DFT results

Formula & Symmetry & Case & Method & Result \\
\hline
Ga4N3P & R3m, #160 & (11-20) surface plane, 8.3 Å film & DFT-HSE06 & calculated E_gap 1.28 eV \\
AuYSi & Pnma, #62 & neutral O interstitial (O_i), 24-atom cell, from the pure elements & DFT-PBEsol & E_f -3.59 eV \\